rev-vdW-DF2 run on CH3 adsorbed on Mo(110) with an Br precoverage of 6.2 nm⁻², 1.12 nm² of surface per periodic cell finished: shortest C-Mo distance (adsorbate C, surface Mo) = 2.26 angstrom, largest C-H bond length inside the adsorbate = 1.12 angstrom